Calculated properties

Mn-Pt-Ni compound MnPtNi<sub>2</sub> (I-4m2), zinc substitutional on platinum (Zn<sub>Pt</sub>), 1 in every 8 substituted
functional: DFT-LDA
density of states within about 0.4 eV of the Fermi level: 1.192 states/eV per atom
net spin moment of the cell: 0.012 μB
largest spin moment on one atom: 3.032 μB

monoclinic C<sub>5</sub>Nb<sub>6</sub>, vanadium substitutional on niobium (site 1 of 2), 1 in every 18 substituted
functional: HSE06 hybrid DFT
density of states within about 0.4 eV of the Fermi level: 0.292 states/eV per atom

Sc3AsTe3 (P21/m), Sb substituting for As, 1 in 4
functional: BEEF-vdW
density of states within about 0.4 eV of the Fermi level: 0.204 states/eV per atom

La-Ga-Al compound LaGaAl (P6<sub>3</sub>/mmc)
functional: r2SCAN+SOC
density of states within about 0.4 eV of the Fermi level: 0.541 states/eV per atom

Sc-Pd-Pb compound Sc<sub>2</sub>Pd<sub>2</sub>Pb (P4/mbm), indium substitutional on lead (In<sub>Pb</sub>), 1 in every 6 substituted
functional: mBEEF
density of states within about 0.4 eV of the Fermi level: 0.525 states/eV per atom

cubic PdSe<sub>2</sub>, niobium substitutional on palladium (Nb<sub>Pd</sub>), 1 in every 8 substituted
functional: HSE06 hybrid DFT
density of states within about 0.4 eV of the Fermi level: 0.468 states/eV per atom

Ni-Cu compound Ni<sub>2</sub>Cu<sub>7</sub> (P-62m), palladium substitutional on copper (Pd<sub>Cu</sub>) (13-fold site), 14.3% Pd doping
functional: MS0
density of states within about 0.4 eV of the Fermi level: 0.701 states/eV per atom

ruthenium nickel silicide (RuNi<sub>3</sub>Si<sub>4</sub>) (R3)
functional: vdW-DF2
density of states within about 0.4 eV of the Fermi level: 0.309 states/eV per atom

Rh2MoO6 (P42/mnm)
functional: GGA-PBEsol
density of states within about 0.4 eV of the Fermi level: 0.402 states/eV per atom

ordered Nb<sub>2</sub>Se<sub>0.5</sub>S<sub>0.5</sub> (Imma)
functional: r2SCAN+D3(BJ)
density of states within about 0.4 eV of the Fermi level: 0.562 states/eV per atom
energy of mixing from Nb2Se and Nb2S in the P4/nmm structure: 6.926 meV/atom

calcium palladium arsenide (CaPdAs<sub>2</sub>) (P2<sub>1</sub>/m)
functional: r2SCAN+SOC
density of states within about 0.4 eV of the Fermi level: 0.331 states/eV per atom

HfAuAl (P31m), neutral He interstitial, 27-atom cell
functional: GGA-PBEsol
density of states within about 0.4 eV of the Fermi level: 0.427 states/eV per atom